single Nb adatom on uncoated RuAl(110), unreacted with the surface | r2SCAN+rVV10 (remark: this method missed its lab check; the program warned about an electronic state; the slab's magnetism may be an artefact) | binding energy against the free atom (positive if bound): 6.33 eV